Compound & Case & Functional & Remark & O 1s binding energy shift in the initial-state approximation, relative to the O mean in the pristine film [eV] & Initial-state O 1s core-level shift (CLS) from the same atom's binding energy in the pristine structure [eV] \\
\hline
InGaZnO4 with an amorphous structure & O atom (bonded to 1 In and 2 Zn; 1.66 Å from the defect) at an O vacancy (charge +2; the missing O was bonded to 1 In, 1 Ga and 1 Zn; nearest metals In at 1.7 Å, Zn at 2.1 Å, Zn at 3.0 Å, Ga at 3.1 Å and Ga at 3.4 Å) & r²SCAN & not checked against measurements; a learned potential made the glass; includes a lasting rearrangement of the glass; without the cell's charged background, about 0.2 eV higher per unit of positive charge; with the core hole its sign may differ & -0.12 & 0.19 \\
amorphous indium gallium zinc oxide with an atomic ratio of In:Ga:Zn = 2:3:1 & O atom (bonded to 1 In and 2 Ga; 3.45 Å from the defect) at an O vacancy (charge +2; the missing O was bonded to 1 In, 1 Ga and 1 Zn; nearest metals In at 2.8 Å, Zn at 2.9 Å, Ga at 3.1 Å, In at 3.3 Å and Ga at 3.5 Å) & r²SCAN & not checked against measurements; a learned potential made the glass; includes a lasting rearrangement of the glass; without the cell's charged background, about 0.2 eV higher per unit of positive charge; with the core hole its sign may differ & 0.20 & 0.16 \\
amorphous In-Ga-Zn oxide (In:Ga:Zn = 4:2:3) & O atom (bonded to 1 In, 1 Ga and 1 Zn; 3.80 Å from the defect) at interstitial H (charge -1; as H on metal; nearest metals In at 2.0 Å, In at 2.0 Å, In at 2.3 Å, Zn at 3.0 Å and Zn at 3.0 Å) & r²SCAN & not checked against measurements; a learned potential made the glass; usually not the lowest form at this charge; includes a lasting rearrangement of the glass; without the cell's charged background, about 0.2 eV higher per unit of positive charge; with the core hole its sign may differ & -0.21 & -0.12 \\
amorphous indium gallium zinc oxide with an atomic ratio of In:Ga:Zn = 5:1:3 & O atom (bonded to 3 In and 1 Zn; 3.39 Å from the defect) at an O vacancy (charge 0; the missing O was bonded to 3 In and 1 Zn; nearest metals In at 1.7 Å, In at 1.8 Å, In at 2.7 Å, Zn at 2.7 Å and In at 3.6 Å) & r²SCAN & not checked against measurements; a learned potential made the glass; with the core hole its sign may differ & 0.28 & 0.03 \\